Computed values

At the DFT (r2SCAN) level, a Si dangling bond (backed by two N and one O) near the interface of Si2N2O on Si(001) (3.4 Å into the amorphous Si2N2O from interface 2, total charge 0, reaction: Si-H + NH3 → Si-NH2 + H2) (remark: one path at one site in one model; the bonds that change differ from those named; not checked against measurements) shows an energy of the reaction's starting structure, taking the isolated uncharged passivated site plus NH₃ in vacuum as zero of 0.51 eV, an E(TS) w.r.t. isolated passivated site (q = 0) + gas-phase NH₃ of 2.88 eV and a relative energy of the final state (zero = neutral passivated site alone + NH₃ gas) of 1.92 eV.
According to LAK on r2SCAN geometries, a Zn atom (bonded to 4 O; 3.49 Å from the defect) at an O vacancy holding one H (charge +1; as H on metal; the missing O was bonded to 1 In and 3 Zn; nearest metals Zn at 1.9 Å, In at 2.1 Å, Zn at 2.3 Å, Zn at 2.8 Å and Zn at 3.2 Å) in amorphous In-Zn oxide (In:Zn = 1:3) (remark: such values missed their lab check; a learned potential made the glass) has a C_Q (e²qQ/h) of ⁶⁷Zn of 29.4 MHz.